Computed values

1. clean Ru(0001) surface, surface Ru atom (bonded to 9 Ru, and to Ru of the adsorbate; level with the adsorbate-free surface's top heavy atom; one of 3 alike) beside the adsorbed product of the step RuCp2 → Ru(C5H5)* + C5H5*, adsorbed at a surface density of 0.99 × 10¹⁴ per cm²: r2SCAN+rVV10 (remark: the product may have lower forms) smallest bonded Ru–Ru distance 2.56 Å, longest Ru–Ru bond length 2.94 Å, Ru–Ru bond length to the adsorbate 2.42 Å